Formula  Case  Theory  Remark  Oxygen K-edge photoabsorption onset (defined by σ reaching 0.25 Mb) [eV]  Center of mass of the O K-edge XAS spectrum between 528 and 548 eV [eV]  X-ray absorption peak energy E_p (O K edge, 1st of 3 peaks) [eV]  O K-edge absorption peak energy (2nd of 3 peaks) [eV]  Energy of the 3rd of 3 absorption maxima at the oxygen K edge [eV]
a-InGaZnO₄ model prepared by cooling at 3 K/ps  O atom (neighbours Ga at 1.82 Å (which has 4 O), Zn at 1.94 Å (4 O), In at 2.07 Å (5 O)), melt-quench model no. 6, without defects, 1 eV smearing, energy calibration from the experimental ZnO peak position  r2SCAN with a full core hole  such values missed their lab check; a learned potential made the glass  532.22  538.47  535.4  539.0  545.6